Computed values

With HSE06, we obtain for Tl2Ca2O5 (C2/m) a calculated band gap of 1.74 eV.
With HSE06, we obtain for rhombohedral TlLiS (R-3m, no. 166) a calculated band gap of 1.34 eV.
Calculations on CdGa2GeAs4 (I-4) with r2SCAN+rVV10 yield a calculated band gap of 0.10 eV.
Calculations on rhombohedral MgTiB2O6 (R-3, no. 148) with HSE06 yield a calculated band gap of 4.69 eV.
Calculations on PtSi2 (Cmce) with rev-vdW-DF2 yield a calculated band gap of 0.00 eV.
Calculations on ferroelectric perovskite TiCdO3 (Pna2_1, no. 33) with HSEsol yield a calculated band gap of 3.94 eV. As measured, TiCdO3 (phase not stated) has a band gap of 2.8 eV.
Calculations on orthorhombic HfSr2O4 (Pbam, no. 55) with HSE06 yield a calculated band gap of 5.00 eV.
Calculations on GeB4O7 (Pmn21) with G0W0 with spin-orbit coupling yield a calculated band gap of 6.81 eV.
With HSE06, we obtain for monoclinic As4S4 (C2/c, no. 15) a calculated band gap of 2.37 eV. Experimentally, As4S4 (realgar, P21/c) has a band gap of 2.5 eV.
With HSE06, we obtain for orthorhombic ordered Sn0.5Ge0.5Se0.5S0.5 (Pmc2_1, no. 26) a calculated band gap of 0.80 eV.
With HSE06, we obtain for B4 MgS a calculated band gap of 4.53 eV.
With HSE06, we obtain for triclinic Al4AgNaK2S8 (P-1, no. 2) a calculated band gap of 3.62 eV.